Computed values

With r2SCAN+rVV10, we obtain for the barium gold indium antimonide Ba$_{2}$Au$_{3}$InSb$_{4}$ [P$\bar{4}$m2] an absorption cross section per unit volume of a small sphere in water from 400 to 700 nm of 15 μm²/μm³ and an absorption cross section per unit volume of a small sphere in water from 700 to 1350 nm of 6.0 μm²/μm³.
With r2SCAN+rVV10, we obtain for Hf$_{2}$Te$_{3}$Se [P$\bar{3}$m1] an absorption cross section per unit volume of a small sphere in water from 400 to 700 nm of 17 μm²/μm³ and an absorption cross section per unit volume of a small sphere in water from 700 to 1350 nm of 3.3 μm²/μm³.
Calculations on NaLa4Se5 [I4/m] with r2SCAN+rVV10 yield an absorption cross section per unit volume of a small sphere in water from 400 to 700 nm of 13 μm²/μm³ and an absorption cross section per unit volume of a small sphere in water from 700 to 1350 nm of 27 μm²/μm³.
With r2SCAN+rVV10, we obtain for the lanthanum gold arsenide La$_{3}$Au$_{2}$As$_{4}$ [C2/m] an absorption cross section per unit volume of a small sphere in water from 400 to 700 nm of 12 μm²/μm³ and an absorption cross section per unit volume of a small sphere in water from 700 to 1350 nm of 4.2 μm²/μm³.
With r2SCAN meta-GGA, we obtain for Zr2Pd9Zn [P4/mmm] an absorption cross section per unit volume of a small sphere in water from 400 to 700 nm of 9.4 μm²/μm³ and an absorption cross section per unit volume of a small sphere in water from 700 to 1350 nm of 2.9 μm²/μm³.
Calculations on the Mg-Pd-Zn compound Mg$_{8}$Pd$_{2}$Zn [C2/m] with r2SCAN meta-GGA yield an absorption cross section per unit volume of a small sphere in water from 400 to 700 nm of 14 μm²/μm³ and an absorption cross section per unit volume of a small sphere in water from 700 to 1350 nm of 2.8 μm²/μm³.
Calculations on the Ba-Zn-Ga compound Ba$_{2}$ZnGa$_{3}$ [Fmmm] with r2SCAN meta-GGA yield an absorption cross section per unit volume of a small sphere in water from 400 to 700 nm of 21 μm²/μm³ and an absorption cross section per unit volume of a small sphere in water from 700 to 1350 nm of 6.2 μm²/μm³.
Calculations on the Y-In-Ga compound YIn$_{2}$Ga [P4/mmm] with r2SCAN meta-GGA yield an absorption cross section per unit volume of a small sphere in water from 400 to 700 nm of 12 μm²/μm³ and an absorption cross section per unit volume of a small sphere in water from 700 to 1350 nm of 3.6 μm²/μm³.
Calculations on CsCl-type ErMg with r2SCAN meta-GGA yield an absorption cross section per unit volume of a small sphere in water from 400 to 700 nm of 19 μm²/μm³ and an absorption cross section per unit volume of a small sphere in water from 700 to 1350 nm of 6.3 μm²/μm³.
With r2SCAN meta-GGA, we obtain for AlGe [Cmc21] an absorption cross section per unit volume of a small sphere in water from 400 to 700 nm of 9.2 μm²/μm³ and an absorption cross section per unit volume of a small sphere in water from 700 to 1350 nm of 1.2 μm²/μm³.
Calculations on the Ca-Pt-Ag compound Ca$_{4}$PtAg [P4/mmm] with r2SCAN meta-GGA yield an absorption cross section per unit volume of a small sphere in water from 400 to 700 nm of 60 μm²/μm³ and an absorption cross section per unit volume of a small sphere in water from 700 to 1350 nm of 5.4 μm²/μm³.
Calculations on the Sc-Ru-Rh-Ga compound ScRu$_{2}$RhGa$_{4}$ [R$\bar{3}$m] with r2SCAN meta-GGA yield an absorption cross section per unit volume of a small sphere in water from 400 to 700 nm of 14 μm²/μm³ and an absorption cross section per unit volume of a small sphere in water from 700 to 1350 nm of 5.8 μm²/μm³.
With r2SCAN meta-GGA, we obtain for the La-Ag-In compound LaAg$_{2}$In$_{3}$ [C2/m] an absorption cross section per unit volume of a small sphere in water from 400 to 700 nm of 15 μm²/μm³ and an absorption cross section per unit volume of a small sphere in water from 700 to 1350 nm of 3.9 μm²/μm³.
Calculations on Mg4Ag15Ga [P4/mmm] with r2SCAN meta-GGA yield an absorption cross section per unit volume of a small sphere in water from 400 to 700 nm of 28 μm²/μm³ and an absorption cross section per unit volume of a small sphere in water from 700 to 1350 nm of 0.70 μm²/μm³.
With r2SCAN meta-GGA, we obtain for CoRhP [P4/nmm] an absorption cross section per unit volume of a small sphere in water from 400 to 700 nm of 10 μm²/μm³ and an absorption cross section per unit volume of a small sphere in water from 700 to 1350 nm of 5.3 μm²/μm³.
Calculations on Pd2PtAg [Cmmm] with r2SCAN meta-GGA yield an absorption cross section per unit volume of a small sphere in water from 400 to 700 nm of 19 μm²/μm³ and an absorption cross section per unit volume of a small sphere in water from 700 to 1350 nm of 3.2 μm²/μm³.
With r2SCAN meta-GGA, we obtain for ScMg2Pd2 [C2/m] an absorption cross section per unit volume of a small sphere in water from 400 to 700 nm of 22 μm²/μm³ and an absorption cross section per unit volume of a small sphere in water from 700 to 1350 nm of 4.6 μm²/μm³.
Calculations on the Sr-Rh-Ga compound Sr$_{2}$Rh$_{3}$Ga$_{5}$ [Ibam] with r2SCAN meta-GGA yield an absorption cross section per unit volume of a small sphere in water from 400 to 700 nm of 23 μm²/μm³ and an absorption cross section per unit volume of a small sphere in water from 700 to 1350 nm of 5.4 μm²/μm³.
With r2SCAN meta-GGA, we obtain for the gold silicide Au$_{5}$Si [Cm] an absorption cross section per unit volume of a small sphere in water from 400 to 700 nm of 19 μm²/μm³ and an absorption cross section per unit volume of a small sphere in water from 700 to 1350 nm of 3.5 μm²/μm³.
Calculations on Ca2Pd4GaSb3 [P-4m2] with r2SCAN meta-GGA yield an absorption cross section per unit volume of a small sphere in water from 400 to 700 nm of 32 μm²/μm³ and an absorption cross section per unit volume of a small sphere in water from 700 to 1350 nm of 5.9 μm²/μm³.
Calculations on Ti$_{4}$C$_{2}$SeS [P$\bar{6}$m2] with r2SCAN meta-GGA yield an absorption cross section per unit volume of a small sphere in water from 400 to 700 nm of 18 μm²/μm³ and an absorption cross section per unit volume of a small sphere in water from 700 to 1350 nm of 6.5 μm²/μm³.
Calculations on the palladium germanide PdGe$_{4}$ [Ccce] with r2SCAN meta-GGA yield an absorption cross section per unit volume of a small sphere in water from 400 to 700 nm of 8.2 μm²/μm³ and an absorption cross section per unit volume of a small sphere in water from 700 to 1350 nm of 2.7 μm²/μm³.
Calculations on ZrRhPt [P63/mmc] with r2SCAN meta-GGA yield an absorption cross section per unit volume of a small sphere in water from 400 to 700 nm of 9.3 μm²/μm³ and an absorption cross section per unit volume of a small sphere in water from 700 to 1350 nm of 4.6 μm²/μm³.
Calculations on the palladium indium selenide Pd$_{3}$In$_{2}$Se$_{2}$ [R$\bar{3}$m] with r2SCAN meta-GGA yield an absorption cross section per unit volume of a small sphere in water from 400 to 700 nm of 19 μm²/μm³ and an absorption cross section per unit volume of a small sphere in water from 700 to 1350 nm of 8.1 μm²/μm³.